{"formula": "wurtzite GaN", "case": "nearest-neighbor v(N)–Be(Ga) pair, spin-polarized, total moment 0 μB at charge state +2 and 1 μB at charge state +1", "xc": "hybrid DFT (HSE06)", "remark": "one charge is never the lowest (negative U); from an extrapolated curve; such barriers missed their lab check, and real ones can be far lower", "classical barrier to electron trapping by the defect in charge state +2, from configuration-coordinate curves [eV]": 0.29}
{"formula": "beta-Ga2O3", "case": "Mo(Ga) defect, Ga site with O coordination number 6 and average bond distance 2.00 Å, supercell moment 1 μB for charge +2, 2 μB for charge +1", "xc": "DFT (r2SCAN)", "remark": "the host also self-traps holes; such barriers missed their lab check, and real ones can be far lower", "classical activation energy for hole capture at charge +1, from the CC diagram [eV]": 0.08, "Marcus-theory energy barrier to hole capture, initial charge +1 [eV]": 0.07}
{"formula": "Si2N2O", "sg": "Cmc21", "case": "Cr on Si's site, net spin 1 μB at charge +1 and 2 μB at charge 0", "xc": "hybrid DFT (HSE06)", "remark": "such barriers missed their lab check, and real ones can be far lower", "classical activation energy for hole capture at charge 0, from the CC diagram [eV]": 0.00, "Marcus-theory energy barrier to hole capture, initial charge 0 [eV]": 0.00}
{"formula": "bixbyite In2O3", "sg": "Ia-3", "case": "N on O's site next to interstitial H, net spin 0 μB at charge +2 and 1 μB at charge +1, in a metastable form at charge +2", "xc": "hybrid DFT (HSE06)", "remark": "one charge is never the lowest (negative U); a lower electronic state was found; one vibration describes it poorly; the host also self-traps holes; such barriers missed their lab check, and real ones can be far lower", "classical activation energy for hole capture at charge +1, from the CC diagram [eV]": 0.38}
{"formula": "4H-SiC", "case": "Al(C) defect, C k-site, spin moment 1 μB at q = +2, 2 μB at q = +1, not the ground-state structure at q = +1 but a metastable one", "xc": "DFT (r2SCAN)", "remark": "the same atoms are lower as another defect; a lower electronic state was found; the spin is unsure; the carrier changes its orbital on the way; from an extrapolated curve; such barriers missed their lab check, and real ones can be far lower", "classical activation energy for hole capture at charge +1, from the CC diagram [eV]": 0.00}
{"formula": "cubic Y2O3", "sg": "Ia-3", "case": "Al(Y) defect, Y site with O coordination number 6 and average bond distance 2.28 Å, supercell moment 0 μB for charge 0, 1 μB for charge -1", "xc": "DFT (r2SCAN)", "remark": "the carrier changes its orbital on the way; from an extrapolated curve; such barriers missed their lab check, and real ones can be far lower", "classical barrier to electron trapping by the defect in charge state 0, from configuration-coordinate curves [eV]": 0.20, "non-radiative electron-capture barrier by Marcus theory, starting from charge state 0 [eV]": 0.21}
{"formula": "diamond cubic Si", "case": "nearest-neighbor Te(Si)–Bi(Si) pair, spin-polarized, total moment 0 μB at charge state +1 and 1 μB at charge state 0", "xc": "hybrid DFT (HSE06)", "remark": "it has rearranged away from the named sites; depends on the cell's size; from an extrapolated curve; such barriers missed their lab check, and real ones can be far lower", "classical barrier to electron trapping by the defect in charge state +1, from configuration-coordinate curves [eV]": 0.03}
{"formula": "β-Si3N4", "sg": "P63/m", "case": "Ti on Si's site next to interstitial H, net spin 0 μB at charge -1 and 1 μB at charge -2", "xc": "DFT (r2SCAN)", "remark": "such barriers missed their lab check, and real ones can be far lower", "classical barrier to electron trapping by the defect in charge state -1, from configuration-coordinate curves [eV]": 0.01, "non-radiative electron-capture barrier by Marcus theory, starting from charge state -1 [eV]": 0.00}
{"formula": "HfO2", "sg": "Pca21", "case": "C on O's site, on the O site with 4 Hf neighbours at a mean 2.18 Å, net spin 0 μB at charge +2 and 1 μB at charge +1, in a metastable form at charge +1", "xc": "DD-r2SCAN", "remark": "it has rearranged away from the named sites; from an extrapolated curve; such barriers missed their lab check, and real ones can be far lower", "classical barrier to electron trapping by the defect in charge state +2, from configuration-coordinate curves [eV]": 0.16}
{"formula": "InGaZnO4", "sg": "P2/m", "case": "Li on Zn's site next to Li on Zn's site, with its cations ordered, net spin 1 μB at charge +1 and 0 μB at charge 0", "xc": "DD-r2SCAN", "remark": "such barriers missed their lab check, and real ones can be far lower", "classical barrier to electron trapping by the defect in charge state +1, from configuration-coordinate curves [eV]": 0.73}
{"formula": "ZrHfO4", "sg": "Pc", "case": "Al(Zr) defect, spin-polarized, total moment 1 μB at charge state 0 and 0 μB at charge state -1", "xc": "DD-r2SCAN", "remark": "the same atoms are lower as another defect; the host also self-traps holes; from an extrapolated curve; such barriers missed their lab check, and real ones can be far lower", "classical activation energy for hole capture at charge -1, from the CC diagram [eV]": 0.00}
{"formula": "α-quartz SiO2", "case": "nearest-neighbor C(O)–As(Si) pair, net spin moment: 2 μB for charge +3, 1 μB for charge +2, metastable defect configuration for charge +2", "xc": "DD-r2SCAN", "remark": "it has rearranged away from the named sites; one charge is never the lowest (negative U); the same atoms are lower as another defect; the spin is unsure; the pair isn't bound at some charges; an unsure charge correction; such barriers missed their lab check, and real ones can be far lower", "classical activation energy for hole capture at charge +2, from the CC diagram [eV]": 0.28, "Marcus-theory energy barrier to hole capture, initial charge +2 [eV]": 0.12}
{"formula": "hexagonal La2O3", "case": "C(La) defect, net spin moment: 3 μB for charge +4, 2 μB for charge +3, metastable defect configuration for charge +3", "xc": "hybrid DFT (HSE06)", "remark": "it has rearranged away from the named sites; the same atoms are lower as another defect; the spin is unsure; the host also self-traps holes; such barriers missed their lab check, and real ones can be far lower", "classical activation energy for hole capture at charge +3, from the CC diagram [eV]": 0.11}
{"formula": "cubic GaSb", "case": "Ti(Ga) defect, spin-polarized, total moment 1 μB at charge state 0 and 2 μB at charge state -1", "xc": "HISS", "remark": "such barriers missed their lab check, and real ones can be far lower", "classical barrier to electron trapping by the defect in charge state 0, from configuration-coordinate curves [eV]": 1.29, "non-radiative electron-capture barrier by Marcus theory, starting from charge state 0 [eV]": 1.19, "Marcus-theory energy barrier to hole capture, initial charge -1 [eV]": 0.48}
{"formula": "wurtzite AlN", "sg": "P63mc", "case": "Mo on Al's site, net spin 1 μB at charge +2 and 2 μB at charge +1", "xc": "HISS", "remark": "from an extrapolated curve; such barriers missed their lab check, and real ones can be far lower", "classical activation energy for hole capture at charge +1, from the CC diagram [eV]": 0.32}
{"formula": "corundum (Al2O3)", "case": "F(O) defect, spin-polarized, total moment 0 μB at charge state +1 and 1 μB at charge state 0", "xc": "DD-r2SCAN", "remark": "one charge is never the lowest (negative U); from an extrapolated curve; such barriers missed their lab check, and real ones can be far lower", "classical barrier to electron trapping by the defect in charge state +1, from configuration-coordinate curves [eV]": 0.27, "non-radiative electron-capture barrier by Marcus theory, starting from charge state +1 [eV]": 0.28}
{"formula": "rutile (TiO2)", "case": "Ir(Ti) defect, spin-polarized, total moment 2 μB at charge state +1 and 1 μB at charge state 0", "xc": "DD-r2SCAN", "remark": "depends on the cell's size; such barriers missed their lab check, and real ones can be far lower", "classical barrier to electron trapping by the defect in charge state +1, from configuration-coordinate curves [eV]": 0.61, "non-radiative electron-capture barrier by Marcus theory, starting from charge state +1 [eV]": 0.50}
{"formula": "zinc-blende GaAs", "case": "nearest-neighbor v(As)–Sn(Ga) pair, net spin moment: 1 μB for charge +1, 0 μB for charge 0, metastable defect configuration for charge +1", "xc": "hybrid DFT (HSE06)", "remark": "one charge is never the lowest (negative U); from an extrapolated curve; such barriers missed their lab check, and real ones can be far lower", "classical activation energy for hole capture at charge 0, from the CC diagram [eV]": 0.00}
{"formula": "wurtzite ZnO", "sg": "P6_3mc", "case": "nearest-neighbor v(O)–Na(Zn) pair, spin-polarized, total moment 0 μB at charge state +1 and 1 μB at charge state 0", "xc": "hybrid DFT (HSE06)", "remark": "one charge is never the lowest (negative U); from an extrapolated curve; such barriers missed their lab check, and real ones can be far lower", "classical barrier to electron trapping by the defect in charge state +1, from configuration-coordinate curves [eV]": 0.19, "non-radiative electron-capture barrier by Marcus theory, starting from charge state +1 [eV]": 0.20, "Marcus-theory energy barrier to hole capture, initial charge 0 [eV]": 0.34}
{"formula": "Cu2O", "sg": "Pn-3m", "case": "Cl on O's site, net spin 0 μB at charge +1 and 1 μB at charge 0", "xc": "DFT (r2SCAN)", "remark": "it has rearranged away from the named sites; one charge is never the lowest (negative U); one vibration describes it poorly; one charge would lose its carrier to a band; such barriers missed their lab check, and real ones can be far lower", "classical activation energy for hole capture at charge 0, from the CC diagram [eV]": 0.07}
{"formula": "rutile GeO2", "sg": "P42/mnm", "case": "N on O's site, net spin 1 μB at charge +4 and 0 μB at charge +3, in a metastable form at charge +3", "xc": "DD-r2SCAN", "remark": "it has rearranged away from the named sites; the same atoms are lower as another defect; one charge is never the lowest (negative U); from an extrapolated curve; such barriers missed their lab check, and real ones can be far lower", "classical barrier to electron trapping by the defect in charge state +4, from configuration-coordinate curves [eV]": 0.41}
{"formula": "zinc-blende ZnS", "sg": "F-43m", "case": "v(S) defect, spin-polarized, total moment 1 μB at charge state +1 and 0 μB at charge state 0", "xc": "hybrid DFT (HSE06)", "remark": "one charge is never the lowest (negative U); one vibration describes it poorly; such barriers missed their lab check, and real ones can be far lower", "classical barrier to electron trapping by the defect in charge state +1, from configuration-coordinate curves [eV]": 0.27, "non-radiative electron-capture barrier by Marcus theory, starting from charge state +1 [eV]": 0.16, "classical activation energy for hole capture at charge 0, from the CC diagram [eV]": 0.00, "Marcus-theory energy barrier to hole capture, initial charge 0 [eV]": 0.00}
{"formula": "zinc-blende ZnSe", "case": "Au(Zn) defect, spin-polarized, total moment 2 μB at charge state +1 and 1 μB at charge state 0", "xc": "HISS", "remark": "from an extrapolated curve; such barriers missed their lab check, and real ones can be far lower", "classical activation energy for hole capture at charge 0, from the CC diagram [eV]": 0.00, "Marcus-theory energy barrier to hole capture, initial charge 0 [eV]": 0.00}
{"formula": "rhombohedral perovskite AlLaO3", "case": "Ni(Al) defect, spin-polarized, total moment 0 μB at charge state +1 and 1 μB at charge state 0", "xc": "DD-r2SCAN", "remark": "such barriers missed their lab check, and real ones can be far lower", "classical activation energy for hole capture at charge 0, from the CC diagram [eV]": 0.02, "Marcus-theory energy barrier to hole capture, initial charge 0 [eV]": 0.01}